Simulation summary

* CHF3 adsorbed on bare anatase TiO2(101), coverage 0.86 per nm², intact: rev-vdW-DF2//r2SCAN+rVV10 (remark: not checked against measurements) ΔE_ads (negative means binding) -0.38 eV